DFT results

compound, space group, system, lab value, theory, result
TiZrBa2O6, "P4/mmm, #123", "(100) biaxial strain, ε∥ = +1%, ε⊥ = 0", -, PET-MAD-S 1.6 (machine-learned potential), frequency of the lowest Γ-point optical mode (negative values denote imaginary frequencies) -312.5 1/cm
orthorhombic iron ditelluride, -, -, -, GGA-PBE, frequency of the lowest Γ-point optical mode (negative values denote imaginary frequencies) 110.8 1/cm
Pt2ThSi2, "P4/nmm, #129", -2% (001) biaxial strain, -, CHGNet 0.3.0 (machine-learned potential), frequency of the lowest Γ-point optical mode (negative values denote imaginary frequencies) 32.79 1/cm
MgZnO2, P3m1, -, -, MACE-MPA-0 (machine-learned potential), frequency of the lowest Γ-point optical mode (negative values denote imaginary frequencies) 128.2 1/cm
Ga4Te2SeS, "P3m1, #156", -, -, MACE-MPA-0+D3(BJ) (machine-learned potential), frequency of the lowest Γ-point optical mode (negative values denote imaginary frequencies) 13.96 1/cm
akimotoite (magnesium metasilicate), "R-3, #148", -1% uniaxial deformation along [0001], -, GGA-PBEsol, frequency of the lowest Γ-point optical mode (negative values denote imaginary frequencies) 285.9 1/cm
ZnCdS2, "R3m, #160", -, -, PET-OMAD-S (machine-learned potential), frequency of the lowest Γ-point optical mode (negative values denote imaginary frequencies) 53.36 1/cm
4H-germanium, -, "(10-10) biaxial strain, ε∥ = +2.25%, ε⊥ = 0", -, GGA-PBEsol, frequency of the lowest Γ-point optical mode (negative values denote imaginary frequencies) 47.52 1/cm
cubic BaTiO3, Pm-3m, +1% uniaxial strain along [110], "unstrained BaTiO3 (P4mm): electronic permittivity 5.76 (square of refractive index); unstrained BaTiO3 (cubic perovskite, Pm-3m): refractive index 2.4 (single crystal)", GGA-PBEsol, frequency of the lowest Γ-point optical mode (negative values denote imaginary frequencies) -210.1 1/cm; ⟨ε∞⟩ 6.738; polarization-averaged long-wavelength refractive index 2.596
GeSn2N4, I-42d, at 16 GPa, -, r²SCAN+rVV10, frequency of the lowest Γ-point optical mode (negative values denote imaginary frequencies) 89.99 1/cm
Ge5Si7, "Cm, #8", -, -, PET-OMat-S (machine-learned potential), frequency of the lowest Γ-point optical mode (negative values denote imaginary frequencies) 65.22 1/cm
SrGaSnH, P3m1, -, -, MACE-MPA-0 (machine-learned potential), frequency of the lowest Γ-point optical mode (negative values denote imaginary frequencies) 99.73 1/cm
Zn3Hg3SSe5, "P3m1, #156", -, -, PET-OMAD-S (machine-learned potential), frequency of the lowest Γ-point optical mode (negative values denote imaginary frequencies) 15.33 1/cm
Al2Ga, "P-3m1, #164", -1.5% uniaxial deformation along [0001], -, PET-OMAD-S (machine-learned potential), frequency of the lowest Γ-point optical mode (negative values denote imaginary frequencies) 89.32 1/cm
GeSi3, "P-4m2, #115", -1.5% (001) biaxial strain, -, PET-OMat-S (machine-learned potential), frequency of the lowest Γ-point optical mode (negative values denote imaginary frequencies) 126.6 1/cm
Ga4Al2PAs5, P3m1, -, -, GFN1-xTB (tight binding), frequency of the lowest Γ-point optical mode (negative values denote imaginary frequencies) 31.15 1/cm